tetragonal GaAlTeO6 (P-42_1m) by DFT-PBE (remark: without LO-TO splitting) => highest optical phonon frequency at Γ 756 1/cm